DFT results

compound, system, functional, d(H–N) for the bond formed by the reaction [angstrom], Mayer bond order (MBO) of the H–N bond created during the reaction
RC for the gas-phase protolysis Sn(N(CH3)2)4 + CH3OH → Sn(N(CH3)2)3(CH3O) + HN(CH3)2, S = 0, ωB97X-D3(BJ), 1.84, 0.04
reactant complex of the gas-phase protolysis Mo((CH3)3CN)2(N(CH3)2)2 + H2O2 → Mo((CH3)3CN)2(N(CH3)2)(OOH) + HN(CH3)2, S = 0, ωB97X-D3(BJ), 1.85, 0.05